crystal  space group  system  theory  remark  CBM effective mass [m₀]
SrMg2V2O8  R3m  -  MGGAC  -  4.36
Fr4Na3AgS4  C2/m  -  GGA-PBEsol  -  0.29
Ba5SrS5O  Cm  -  r2SCAN+D3(BJ)-ATM  doubtful  0.49
MgZn3C4N8  R-3m  -  mBJ  -  0.72
Mg2Cd2SeTe3  Amm2  -  HSE  -  0.16
Sr2ScBiO6  P2_1/c  -  r2SCAN+D3(BJ)-ATM  doubtful  0.64
Cs5AgBr4  I4/mmm  -  GGA-PBEsol  -  0.41
Al2Ga4Te3S3  Cm  -  LDA  -  0.26
Ti4FeRu3Al8  P-43m  -  SCAN  -  0.46
BaTiV2O8  P-3m1  -  GGA-PBEsol  -  1.03
Sr3Al2O6  I4/mmm  -  GGA-PBEsol  -  0.55
HfSn3S5Se3  Pm  2D sheet, 2 ML  HISS  -  0.31